Computed values

PBE+D3(BJ) run on WMoSe4 (space group #59), -1% uniaxial deformation along [010] finished: lowest q = 0 optical phonon frequency ν_opt (minus sign if imaginary) = 29.99 cm⁻¹
DFT (PBEsol) run on BaCaTi2O6 (space group #44), (100) biaxial strain, ε = +2% finished: reciprocal of the direction-averaged inverse hole effective mass = 1.380 m₀, elastic strain energy = 7.928 meV per atom, mean in-plane stress (negative in compression) = 5.234 GPa
MACE-MPA-0 (machine-learned potential) run on MgCd2Cu3O6 (space group #156) (remark: without LO-TO splitting) finished: highest optical phonon frequency at Γ = 514 cm⁻¹
r2SCAN+D3(BJ) run on ZrSSe (space group #12) finished: average volume per atom = 24.3 Å³/atom
PET-OMat-S+D3(BJ) (machine-learned potential) run on In5GaP6 (space group #6) finished: Voigt–Reuss–Hill shear modulus = 32.26 GPa, Hill-averaged Young's modulus = 83.32 GPa
MACE-MPA-0 (machine-learned potential) run on Ti4RuNi3Si4 (space group #6) finished: formation energy = -0.84 eV per atom
DFT (PBEsol) run on Ti5Co11 (space group #99), (100) biaxial strain, ε = +0.8% finished: net magnetic moment μ = 0.42 Bohr magnetons per atom
BLYP run on NbMo2Si6 (space group #21) (remark: doubtful: it includes the strain energy of another functional's geometry) finished: formation energy = -0.11 eV per atom
r2SCAN meta-GGA run on GeSi5N8 (space group #82), +2% (110) biaxial strain, out-of-plane dimension fixed finished: nearest-neighbor distance averaged over all atoms = 1.765 Å, shortest Si–neighbor distance in the first coordination shell = 1.740 Å, first-shell Si bond distance (max.) = 1.788 Å
PET-OMAD-S (machine-learned potential) run on Mg2CdWTe6 (space group #225) (remark: without LO-TO splitting) finished: highest optical phonon frequency at Γ = 206 cm⁻¹
r2SCAN meta-GGA run on Ge3C (space group #10) finished: lattice parameter a = 6.009 Å, cell parameter along the b axis = 3.615 Å, unit cell dimension c = 6.460 Å, density = 5.442 g/cm3, nearest-neighbor distance averaged over all atoms = 2.019 Å, β (conventional cell) = 90.59 deg
DFT (PBE) run on LiIr (space group #187), +2.25% [0001]/[11-20] shear strain (remark: doubtful) finished: ⟨vF⟩ = 4.830 10⁵ m/s